Calculated properties

Q: What does DFT (r2SCAN) give for Cr5Pt in Cmmm (remark: doubtful; without LO-TO splitting)?
A: The highest zone-center phonon is 278 cm⁻¹.

Q: What does PET-OMat-S (machine-learned potential) give for NaBiSe2 in R-3m (remark: without LO-TO splitting)?
A: The highest zone-center phonon is 160 cm⁻¹.

Q: What does DFT (LDA) give for LiCaTeI in R3m (remark: without LO-TO splitting)?
A: The highest zone-center phonon is 342 cm⁻¹.

Task: estimate the SevenNet-0 (machine-learned potential) result for TlAu2Sb in Pm (remark: without LO-TO splitting).
Answer: highest zone-center phonon 98 cm⁻¹

Q: What does DFT (LDA) give for MgAu4Sn in No. 216 (remark: without LO-TO splitting)?
A: The highest zone-center phonon is 262 cm⁻¹.

Q: What does PET-OMat-S (machine-learned potential) give for VPt in No. 123 (-1% biaxial strain in the (001) plane) (remark: without LO-TO splitting)?
A: The highest zone-center phonon is 223 cm⁻¹.

Q: What does DFT (r2SCAN) give for In4AlP2Sb3 in No. 160 (remark: without LO-TO splitting)?
A: The highest zone-center phonon is 418 cm⁻¹.

Task: estimate the hybrid DFT (HSE06) result for NiPtPb2 in P-3m1 (remark: without LO-TO splitting).
Answer: highest zone-center phonon 208 cm⁻¹